Calculated properties

Formula & Symmetry & Case & Method & Remark & Result \\
\hline
cubic Dy$_2$O$_3$ & - & K$_\text{Dy}$ center, 8a site, CN = 6 (O), d$_{avg}$ = 2.28 Å & DD-RSH-CAM & a charge may not be stable; the host's gap may be too wide; 4f levels left out & acceptor level (0/-) above E$_v$ 2.06 eV; acceptor level (0/-) below E$_c$ 4.67 eV; double acceptor level (-/2-) above E$_v$ 2.26 eV; double acceptor level (-/2-) below E$_c$ 4.47 eV \\
gaseous TaF(OH) & - & name: fluoro(hydroxo)tantalum & G0W0@ωB97X-D3(BJ)//ωB97X-D3(BJ) & not checked against measurements; a ground state's spin is unsure & E$_B$ of occupied level 7 (numbered from the HOMO, degenerate levels grouped) 30.7 eV; E$_B$ of occupied level 8 (numbered from the HOMO, degenerate levels grouped) 35.1 eV \\
(0001)-oriented β-Si$_3$N$_4$ with 6.0 F per nm² and 6.0 NH per nm² & - & C atom (in C11H13Hf; bonded to H, 2 C and Hf; one of 10 alike) of reacted HfCp2Me2 (split into C11H13FHf (with F from the slab, with no bond to the surface) and CH3 (on Si)), θ = 0.67 nm⁻² & HSE06 ΔSCF on r2SCAN+rVV10 geometries & not checked against measurements; other products may be lower & core-level C 1s binding-energy shift (relative to C bonded to H, 2 C and Hf in gaseous HfCp2Me2) -0.14 eV \\
α-cristobalite SiO$_2$(101) terminated by 4.9 non-geminal single silanol groups per nm² & - & reaction O-Ni(acac)* + H2O → O-Ni(OH)* + Hacac (co-reactant's ligand exchange; following O-H* + Ni(acac)2 → O-Ni(acac)* + Hacac; the grafted Ni is bonded to one O and one OH of the surface), 1.63 nm² simulation cell & transition-state theory on RPBE//r2SCAN+rVV10 & r2SCAN+rVV10 missed its lab check on barriers; the saddle may be that of another motion & log₁₀ of the rate of crossing the barrier from the gas, per free site, in s⁻¹, at p = 1 Torr and T = 100 °C -18.2; log₁₀ of the rate of crossing the barrier from the gas, per free site, in s⁻¹, at p = 1 Torr and T = 200 °C -13.9; log₁₀ of the rate of crossing the barrier from the gas, per free site, in s⁻¹, at p = 1 Torr and T = 300 °C -11.1; log₁₀ of the rate of crossing the barrier from the gas, per free site, in s⁻¹, at p = 1 Torr and T = 400 °C -9.1; common logarithm of the rate constant in s⁻¹ for the adsorbed reactant to cross the barrier at 100 °C -9.4 \\
reaction TaCl* → Ta* + Cl* on Si-terminated TaSi$_2$(10$\bar{1}$2) precovered with 5.2 Cl per nm² & - & periodic surface cell of 1.53 square nanometres & rev-vdW-DF2 & this method missed its lab check on clean surfaces' barriers; the barrier may be too high, as the path starts above the reactants' lowest state; the saddle has no imaginary mode on a rigid slab; the surface itself rearranges; the layer rearranges into a higher form than its reference, and a lower one may exist; the barrier may be too low, as DFT didn't follow the whole path & transition-state energy relative to that on the clean surface, both referenced to the gas phase 2.19 eV \\
gaseous HfPh(OMe)3 & - & name: trimethoxo(phenyl)hafnium & binary-encounter-Bethe (BEB) theory on G0W0 levels//ωB97X-D3(BJ) & not checked against measurements & total ionization cross section at an incident electron energy of 70 eV 34.1 Å²; total ionization cross section at an incident electron energy of 100 eV 33.3 Å²; total ionization cross section at an incident electron energy of 200 eV 26.7 Å²; total ionization cross section at an incident electron energy of 500 eV 15.8 Å²; total ionization cross section at an incident electron energy of 1000 eV 9.60 Å² \\
bare Cu(110) & - & ordered monolayer of the phosphonic acid C12H27O3P (R-PO(OH)2 → RPO3H* + ½ H2, R = dodecyl), 3.19 molecules per nm², 2 per cell & r2SCAN+rVV10 on rev-vdW-DF2 geometries & not checked against measurements & WF of the uncoated surface 4.56 eV \\
bare amorphous Al2O3 & - & surface Al atom (bonded to 3 O, and to Cl of the adsorbate; 0.1 Å below the adsorbate-free surface's top heavy atom) beside intact adsorbed TiCl4, coverage 0.90 per nm² & r2SCAN+rVV10 & one small patch, and a learned potential made the glass; at best metastable, as a reacted form is lower & shortest Al–O bond length 1.68 Å; Al-O bond length (max) 1.78 Å; surface–adsorbate Al–Cl bond length 2.22 Å \\
intermediate of the gas-phase reaction Si(OCH3)3(CH2CH2CH3) + cyclo[NHSiH2NHSiH2] → Si(OCH3)2(CH2CH2CH3)(NHSiH2NHSiH2OCH3) & - & singlet, with both the old and the new bonds; second reactant: a molecular model of a silazane ring of two Si; surface modeled: silicon nitride & ωB97X-D3(BJ) & - & Hirshfeld charge of the first reactant fragment 0.04 e \\
a Ge dangling bond (backed by two O and one Ge) near the interface of GeO2 on Ge(001) (model 2) & - & 1.1 Å into the amorphous GeO2 from interface 1, total charge 0, reaction: Ge• + HCl → Ge-Cl + H & LC-ωPBE & one path at one site in one model; the released atom ends up bonded, not free; may include a change elsewhere in the stack; not checked against measurements & apparent reaction barrier measured from the isolated neutral dangling bond and gaseous HCl 0.78 eV \\
clean In$_{0.5}$Ga$_{0.5}$As(110) surface & - & O atom (bonded to H and C) of intact adsorbed HCOOH, θ = 0.69 nm⁻² & r2SCAN on r2SCAN+rVV10 geometries & the alloy is an ordered stand-in & O Bader charge (ground state) -1.19 e \\
AlN & - & Ca$_\text{Al}$–Mg$_\text{Al}$, charge +1, spin 3/2, about Cs symmetry, nucleus: N with 3 Al at 1.90 to 1.95 Å and 1 Ca at 2.23 Å, 3.76 Å from the atom with the most spin, mean of 2 alike & DD-PBE0 on HSE06 geometries & a state with opposed spins is lower; the ground state is unsure & isotropic hyperfine parameter A$_{iso}$ of ¹⁴N 7.33 MHz; dipolar hyperfine coupling T of ¹⁴N (A∥ = A$_{iso}$ + 2T) 11.8 MHz; ¹⁴N nuclear quadrupole coupling constant 5.24 MHz; local spin population from Voronoi analysis 0.746 electrons \\
GaP & - & Pt$_\text{Ga}$ center, net spin moment: 2 μB for charge +1, 3 μB for charge 0 & DFT-r2SCAN & the spin is unsure; such values missed their lab check & E$_{rel}$ (q = +1, from the q = 0 geometry) 0.09 eV; Huang–Rhys factor on the q = +1 potential energy surface, starting from the q = 0 structure 4.4; 1D effective phonon energy ħΩ, charge +1, +1/0 CCD 17 meV; E$_{rel}$ (q = 0, from the q = +1 geometry) 0.10 eV; Huang–Rhys factor on the q = 0 potential energy surface, starting from the q = +1 structure 4.8; 1D effective phonon energy ħΩ, charge 0, +1/0 CCD 18 meV \\
Al(N(CH3)2)3 adsorbed on Al-terminated θ-CuAl2(001) precovered with 6.6 I per nm² & - & periodic surface cell of 1.83 square nanometres & rev-vdW-DF2 & this method missed its lab check on clean surfaces & energy of adsorption (negative = exothermic) -0.75 eV \\
adsorbate-free Ir (111) facet & - & surface Ir atom (bonded to 9 Ir, and to W of the adsorbate; 0.1 Å above the adsorbate-free surface's top heavy atom) beside the adsorbed product of the step WCl5 → WCl4* + Cl*, θ = 0.98 nm⁻² & PBEsol ΔSCF on r2SCAN+rVV10 geometries & its lab check passed, but had no case like this; the product may have lower forms & Ir 4f7/2 binding energy (referenced to the Fermi level, calibrated to one measured line) 60.80 eV; Ir 4f7/2 chemical shift referenced to the substrate's own Ir 4f7/2 line 0.00 eV \\
CoSi$_2$ & #225 & cleavage along a (111) plane doped with Fe at Co sites, fluorite type, Fe at 2.05 per nm² (1 per 4 in-plane primitive cells), neutral, cleavage between atomic planes 1.53 Å apart, Si-outermost on each side, Fe already in the bulk prior to cleaving & DFT-r2SCAN & - & q$_{Bader}$(Fe) -0.99 e; d$_{min}$(Fe-Si) 2.3 Å; local magnetic moment on Fe 0.25 μB; out-of-plane expansion at the sheet -0.02 Å \\
Si substituting for Ni at the coincidence interface of Si-terminated NiSi2(111) with N-terminated TiN(111) & - & substituting on the most open Ni site, one antisite atom per 0.88 nm², matched at 7:12 surface cells, rotated by 10.9°, TiN strained by -2.8% and -2.8% & DFT-r2SCAN & not checked against measurements; an idealized interface, with no sites tried inside the TiN & segregation energy from substitutional solution in the NiSi$_2$ bulk (negative when the solute is bound) -1.54 eV \\
Si & - & Au$_\text{Si}$–Bi$_\text{Si}$, net spin moment: 0 μB for charge 0, 1 μB for charge -1 & DFT-r2SCAN & the spin is unsure; such barriers missed their lab check, and real ones can be far lower & classical e⁻ capture barrier (CCD curve crossing, q$_{initial}$ = 0) 0.08 eV; activation barrier for capture of an electron at charge 0, Marcus model 0.08 eV; nonradiative hole capture barrier in the Marcus approximation, charge state -1 before capture 0.60 eV \\
tetragonal SrTiO$_3$ & - & Tc$_\text{Ti}$ center, charge +2, spin 1/2, about C1 symmetry, nucleus: Tc with 6 O at 1.82 to 1.98 Å, part of the defect and with the most spin & DD-PBE0 on HSE06 geometries & some of the distortion may be the host's own & local spin population from Voronoi analysis 0.689 electrons \\
HI on Ru(0001) with 2.9 preadsorbed CH$_2$CHCH$_2$ per nm² & - & periodic surface cell of 1.02 square nanometres & rev-vdW-DF2 & - & nearest surface Ru distance from adsorbate I 2.75 Å; d(I–H) in the adsorbate 1.79 Å \\
hexagonal La$_2$O$_3$ & #164 & Ti$_\text{La}$ center, spin-polarized, total moment 1 μB at charge state 0 and 0 μB at charge state -1, not the lowest-energy structure but a metastable one at charge state 0 & HISS & the spin is unsure; a lower electronic state was found; this method missed its lab check & acceptor level (0/-) above E$_v$ 5.30 eV; acceptor level (0/-) below E$_c$ 0.59 eV \\
one additional Br atom incorporated in an amorphous TaN matrix & - & avg. over cells, w/o tunneling & PBEsol + harmonic transition-state theory on rescaled r2SCAN geometries and vibrations & not checked against measurements; a saddle's energy may be too low, if the glass itself settled; a site's energy may be too low, if the glass itself settled; a most stable site has a host atom moved to another place, and a lower one may have been missed; mostly host atoms move at a saddle, so the prefactor is poor; a cell of the glass isn't fully settled; the settled glass's own saddles weren't calculated, which makes the barrier unsure; for H in metallic glasses such barriers are mostly above the measured ones; a learned potential made the glass; may be off by several orders of magnitude & log₁₀[D(25 °C)/(m²/s)] -93.3; log₁₀[D(100 °C)/(m²/s)] -76.1; log₁₀[D(400 °C)/(m²/s)] -45.5 \\
a single Nb adatom on Pd(100) & - & - & RPBE & the same calculation in r2SCAN+rVV10 missed its lab check on metal adatoms; the adatom is metastable, as it's lower once it enters or rearranges the surface; the program warned about an electronic state; the slab's magnetism may be an artefact & adsorption energy relative to the free atom (negative = bound) -6.679 eV \\
neutral 180-degree domain wall in single-layer SiS with the SnS structure & - & starting geometry with the wall between two rows, 2 walls in 10 unit cells & DFT (LDA) & not checked against measurements; the wall may be at a saddle, and functionals differ widely & σ$_{DW}$ (negative if stripe domains are more stable) 212.11 meV/Å; domain-wall width from the steepest row-to-row gradient 3.8 Å; polar displacement ratio u$_{max}$/u$_0$ (peak between walls over uniform layer) 1.02 \\